Computed values

Q: What does r2SCAN+rVV10 with HSE06 band edges give for Cr on Sb's site in RbSbS2 in P-1 (site 2i at 0.28 0.99 0.59) (remark: further charges may be stable)?
A: The transition level above valence band (+1/0) is 0.57 eV, the transition level below conduction band (+1/0) is 2.12 eV, the transition level above valence band (0/-1) is 1.61 eV and the transition level below conduction band (0/-1) is 1.08 eV.

Q: What does r2SCAN give for a configurationally random alloy of MgSixGe1−xN2 (x = 0.25) in Pna21, orthorhombic?
A: The volume is 11.4 Å³ per atom.

Task: estimate the HSE06 result for the (101) facet of ZnGa2GeN4 in I-42m, tetragonal (terminated by half a plane of Zn over N, from the bulk band edges).
Answer: ionization energy 6.34 eV

Task: estimate the r2SCAN result for an isolated Ca impurity in YCu6O8 in Fm-3m, cubic (remark: it replaces Y).
Answer: heat of solution at saturation 0.65 eV and change of volume -4.3 Å³ per solute atom

Q: What does HSE06 give for an O(i)-F(O) pair in A-La2O3 (remark: the host may rearrange around F_O–O_i(-3); another spin is within 0.1 eV)?
A: The net spin moment (charge -3) is 2 μB.

Task: estimate the r2SCAN result for orthorhombic LaGaO3 in Pnma.
Answer: energy above hull 0.0 meV/atom, cohesive energy 6.02 eV/atom and density 7.21 g/cm³
Experiment gives it a density of 7.208 g/cm³ (perovskite, from unit-cell volume).

Q: What does r2SCAN give for the (010) facet of Al2Se3 in Cc, monoclinic (terminated by Al over AlSe3)?
A: The surface energy is 0.42 J/m².

Q: What does r2SCAN with HSE06 band edges give for Fe on Dy's site in A-type Dy2O3?
A: The emission width at 300 K (electron capture at charge 0) is 0.71 eV.

Q: What does r2SCAN give for the (110) facet of LaCrAsO in P4/nmm, tetragonal (terminated by Cr (out of CrO) over LaAs and, on the other side, terminated by O (out of CrO) over LaAs)?
A: The mean surface energy is 1.82 J/m² and the mean tensile surface stress averaged over directions is -0.1 N/m.

Q: What does r2SCAN with HSE06 band edges give for In vacancy in SrLaInO4 in Pca21 (remark: further charges may be stable)?
A: The emission width at 300 K (electron capture at charge -2) is 0.66 eV.

Q: What does HSE06 give for the (110) facet of Ba2ZnTeO6 in Fm-3m, cubic (terminated by 2 O over Ba2ZnTeO2, from the bulk band edges)?
A: The electron affinity is 4.73 eV.

Task: estimate the r2SCAN+rVV10 with HSE06 band edges result for a H(i) center in W2MoSe6 in P-6m2, hexagonal (in the growth that favours it most).
Answer: formation energy with Fermi level in mid gap 1.66 eV

Task: estimate the r2SCAN with HSE06 band edges result for a Li(Mg) center in MgGeTeO6 in P-31c, trigonal (remark: further charges may be stable).
Answer: zero phonon line (electron capture at charge 0) 3.47 eV, relaxation energy (electron capture at charge 0) 1.21 eV, mean phonon energy (electron capture at charge 0) 65 meV, lower bound on the Huang Rhys factor (electron capture at charge 0) 18.6, classical barrier to nonradiative capture (electron capture at charge 0) 1.06 eV and emission peak if radiative (electron capture at charge 0) 2.26 eV

Q: What does r2SCAN+rVV10 with HSE06 band edges give for a Eu(Ag) center in Ag2BeSnSe4 in I-42m, tetragonal (remark: further charges may be stable)?
A: The unpaired electrons (charge +1) is 7.

Task: estimate the HSE06 result for CoSb2O3Br2 in P-1, triclinic.
Answer: theoretical layer band gap 3.62 eV

Q: What does r2SCAN give for the (001) facet of La2IrAgZn in P21/m, monoclinic (terminated by LaAgZn over Ir)?
A: The work function is 2.88 eV.

Task: estimate the r2SCAN+rVV10 with HSE06 band edges result for a Ba(Mg) center in Ba2MgAs2 in Cmc21, orthorhombic (in the growth that favours it most).
Answer: formation energy with Fermi level at valence band top (charge +2) 1.93 eV, formation energy with Fermi level at valence band top (charge +1) 1.41 eV and formation energy with Fermi level at valence band top (charge 0) 1.13 eV

Q: What does r2SCAN give for the (210) facet of LiGaSiO4 in Pna21, orthorhombic (terminated by O over GaO, from the bulk band edges)?
A: The ionization energy is 7.55 eV.

Task: estimate the r2SCAN result for an isolated Cu impurity in FeAl in P4/mmm, tetragonal (remark: it replaces Fe).
Answer: heat of solution at saturation -0.07 eV and change of volume 0.1 Å³ per solute atom

Q: What does r2SCAN with HSE06 band edges give for a N(O) center in YMo2SbO9 in C2/c, monoclinic (site 8f at 0.19 0.41 0.92)?
A: The unpaired electrons (charge +1) is 0.00, the unpaired electrons (charge 0) is 1 and the unpaired electrons (charge -1) is 0.00.

Task: estimate the r2SCAN+rVV10 result for the (110) facet of maslovite (BiPtTe) (terminated by Bi over BiPt2Te).
Answer: surface energy 0.81 J/m²

Task: estimate the r2SCAN+rVV10 with HSE06 band edges result for a vanadium-for-Mg substitution in MgZnSe2 in Pmc21, orthorhombic.
Answer: emission width at 300 K (hole capture at charge 0) 0.38 eV

Task: estimate the r2SCAN with HSE06 band edges result for a Si(Al) center in 4H-AlN in P63mc, hexagonal (site 2a at 0 0 0, in the growth that favours it most) (remark: further charges may be stable).
Answer: formation energy with Fermi level at valence band top (charge +1) -3.17 eV

Q: What does r2SCAN+rVV10 give for CrZr3S8 in R-3m, rhombohedral?
A: The exfoliation energy is 17.5 meV/Å², the exfoliation energy is 66 meV/atom, the exfoliation energy from a better stacking is 20.3 meV/Å², the layer states at Fermi level is 0.30 per eV per atom and the layer work function is 6.85 eV.

Q: What does r2SCAN give for the (10-11) facet of SrAg2Al3 in P6/mmm, hexagonal (terminated by SrAl2 over Ag)?
A: The work function is 3.36 eV.

Q: What does r2SCAN with HSE06 band edges give for a N(i) center in Sr5Ge2N6 in C2/c, monoclinic (remark: further charges may be stable)?
A: The transition level above valence band (0/-1) is 1.79 eV and the transition level below conduction band (0/-1) is 0.72 eV.

Q: What does r2SCAN give for the (211) facet of LuCu2O4 in I41/a, tetragonal (terminated by O over LuO2, from the bulk band edges)?
A: The ionization energy is 5.45 eV.

Q: What does r2SCAN give for the (101) facet of Ti3Pt4Bi2Sb2 in I-42m, tetragonal (terminated by half a plane of Bi over Pt, from the bulk band edges)?
A: The ionization energy is 4.50 eV.

Q: What does r2SCAN give for the (100) surface of Rb2KBiF6 in Fm-3m (ending in half a plane of Rb over F, from the bulk band edges)?
A: The ionization energy is 5.19 eV.

Q: What does r2SCAN give for the (0001) facet of SrIr2P2 in P3221, trigonal (terminated by half a plane of Ir over P, from the bulk band edges)?
A: The electron affinity is 3.59 eV.

Task: estimate the r2SCAN with HSE06 band edges result for Bi vacancy in Y3BiO7 in P-1 (site 1b at 0 0 0.5, in equilibrium with the phases into which the crystal would decompose).
Answer: formation energy with Fermi level at valence band top (charge -5) 15.63 eV

Q: What does r2SCAN with HSE06 band edges give for a B(C) center in SiC in P3m1, trigonal (site 1b at 1/3 2/3 0.35) (remark: further charges may be stable)?
A: The unpaired electrons (charge 0) is 1 and the unpaired electrons (charge -1) is 0.00.